Formula & Case & Method & Remark & Harmonic wavenumber [cm-1] \\
\hline
alpha-cristobalite SiO$_{2}$ (101) surface carrying 4.9 × 10¹⁴ single silanols/cm² & loss peak (mostly the O-H stretch of weakly hydrogen-bonded OH bonded to Si) in the infrared difference spectrum (after less before, reacting groups only, field normal to the surface, 20 cm-1 line width) of the step Hf-O-H* + TiCl4 → Hf-O-TiCl3* + HCl (earlier: HfCl4 binds at O-H and loses Cl as HCl, then H2O replaces the grafted group's Cl with OH, releasing HCl (three times)), 1.6 nm² surface cell & r2SCAN+rVV10 & such values missed their lab check in r2SCAN+rVV10; the product may have lower forms & 3687 \\